Calculated properties

compound; space group; case; measured; functional; remark; result
OP2Zr2; #12; -2% biaxial strain in the (100) plane; -; r2SCAN; -; lowest zone-center optical phonon frequency (negative if imaginary) 107.1 cm-1
rhombohedral BaTiO3; R3m; +1.5% uniaxial strain along [11-20], other dimensions held; -; PET-OMat-S (machine-learned potential); -; "E_strain 1.932 meV atom⁻¹; uniaxial normal stress (compression negative) 2.987 GPa"
LaZn3Ge; I4mm; -; -; PET-OMat-S (machine-learned potential); -; "Hill-averaged shear modulus GH 47.16 GPa; VRH Young's modulus 115.9 GPa; isotropic Poisson ratio (VRH) 0.229; longitudinal sound velocity vl (polycrystalline) 4.428 km/s; polycrystalline shear wave velocity 2.624 km/s; ΘD (elastic) 320.0 K"
Ag2Au4La5Y; #107; -; -; r2SCAN; -; cell volume per atom 26.5 Å3/atom
LaY3O; P4/mmm; -; -; HSE06; -; compression modulus 56 GPa
N2Zr3; #166; at 4.5 GPa; -; HISS; doubtful: the average over energy may be far from the value at the Fermi level itself, and can even change the other way; density of states within about 0.2 eV of the Fermi energy 0.242 states/eV per atom
10H-silicon carbide; #156; +0.5% biaxial strain in the (10-10) plane; unstrained SiC (cubic, F-43m): smallest direct gap 6.0 eV (300 K); r2SCAN; -; calculated minimum direct band gap 3.521 eV
AgIrS2; #166; -; -; r2SCAN; -; formation enthalpy -0.40 eV/atom
As6Ge3MgZn2; #5; -; -; SevenNet-0 (machine-learned potential); -; compression modulus 56 GPa
F6PbRb2Zn; #225; at 7.5 GPa; -; r2SCAN; -; static relative permittivity 10.8
BaFPSr; #129; -; -; EV93; -; CBM effective mass 0.74 m0
IrN2 (iridium pernitride); #58; -; -; SCAN+rVV10; -; cell volume per atom 9.0 Å3/atom
ordered PbS0.25Se0.75; #160; -; -; TASK; -; directionally averaged hole effective mass (harmonic mean) 0.687 m0
AsBGa3PSb2; #6; -; -; r2SCAN; -; "density 5.318 g cm⁻³; mean distance to the closest neighbouring atom 2.297 Å; lattice parameter a 5.610 Å; length of lattice vector b 3.964 Å; c 7.996 Å; cell angle beta (conventional cell) 90.19 degrees"
SiBr4 (silicon tetrabromide); #121; -; -; LDA; -; lowest zone-center optical phonon frequency (negative if imaginary) 40.03 cm-1
TaC (tantalum carbide); #189; -; -; r2SCAN; -; density of states within about 0.4 eV of the Fermi energy 0.500 states/eV per atom
L10 titanium aluminide; -; -; -; rMS-RPBEl; -; "density of states within about 0.2 eV of the Fermi energy 0.834 states/eV per atom; avg. Fermi velocity vF 3.909 10⁵ m/s"
Sc4Ag4AlGa3; Imm2; -; -; HSE06; doubtful: the cell and its end members may not have kept one structure; mixing energy relative to ScAgGa and ScAgAl in the P-6m2 structure -1.374 meV atom⁻¹
TaNbGe; Fmmm; -; -; PET-MAD-S 1.6 (machine-learned potential); -; cell volume per atom 16.8 Å3/atom
Hf2MgN; Cmcm; -; -; HSE06; -; density of states within about 0.2 eV of the Fermi energy 0.374 states/eV per atom
SrLu2O4 (strontium lutetium oxide); #227; -; -; PBEsol+D3(BJ); -; calculated band gap Eg 3.14 eV
Ge3Y; #63; +2.4% biaxial strain in the (010) plane; -; HISS; -; cell volume per atom 21.1 Å3/atom
Cu8Ir; #139; -; -; PET-MAD-S 1.6 (machine-learned potential); -; formation enthalpy 0.04 eV/atom
Al5N2P3; R3m; -1.6% uniaxial strain along [11-20]; -; PET-OMAD-S (machine-learned potential); -; "E_strain 1.427 meV atom⁻¹; uniaxial normal stress (compression negative) -1.791 GPa"